First-principles data

| compound | space group | system | theory | result |
|---|---|---|---|---|
| CsSi3BP4 | P21/m, #11 | (0 0 1) surface | r²SCAN+rVV10 | electron affinity (semilocal DFT) 3.10 eV; semilocal ionization energy 3.26 eV |
| Cr2Ni5O8 | P-3, #147 | - | DFT-r2SCAN | bulk modulus B 210 GPa |
| SnPb2O6 | P42/mnm, #136 | - | DFT-r2SCAN | formation energy per atom -1.26 eV per atom |
| RhIn19Bi12O48 | R-3, #148 | - | r²SCANh | formation energy per atom -1.50 eV per atom |
| Co16Nb15TiGe12Si4 | I-43m, #217 | - | DFT-r2SCAN | ρ_calc 7.76 g cm⁻³; formation energy with respect to competing phases 27 meV/atom; atomisation energy per atom 5.58 eV per atom; N(EF) 0.33 per eV per atom |
| PtSi15O32 | C2/m | - | r²SCAN0 | calculated bandgap energy 6.12 eV |
| V3Mn2Li4Sb3O16 | Cm, #8 | - | r²SCAN+U | formation energy per atom -2.11 eV per atom |
| Sr12Bi11Cu12CmS36 | Pm, #6 | - | DFT-r2SCAN | ρ_calc 5.59 g cm⁻³; formation energy with respect to competing phases 12 meV/atom; atomisation energy per atom 3.95 eV per atom |
| Zn2Hf2GeSi | C2/m, #12 | - | DFT-r2SCAN | ρ_calc 9.87 g cm⁻³; formation energy with respect to competing phases 34 meV/atom; atomisation energy per atom 4.52 eV per atom; N(EF) 0.35 per eV per atom |
| Sn2Cu2Ir3Hf3Sc2Sb3 | R3m, #160 | - | DFT-r2SCAN | formation energy per atom -0.86 eV per atom |
| Cu2Ta2Hf2Ge2Si4SeS | P4/nmm, #129 | - | DFT-r2SCAN | bulk modulus B 112 GPa |
| ZnHfSi | I4/mmm, #139 | - | DFT (LDA) | shear modulus 75 GPa; E-modulus 192 GPa |
| AuPt3 | R3m, #160 | (0001) surface | DFT-r2SCAN | γ_surf 0.98 J/m^2 |
| ThBaS4 | P21, #4 | - | rev-vdW-DF2 | ρ_calc 5.67 g cm⁻³; formation energy with respect to competing phases 14 meV/atom |
| IrPt2 | P-3m1 | no spin | DFT-r2SCAN | formation energy per atom 0.06 eV per atom |
| VCuO4 | Imma, #74 | - | r²SCAN+U+rVV10 | ρ_calc 4.65 g cm⁻³; formation energy with respect to competing phases 130 meV/atom |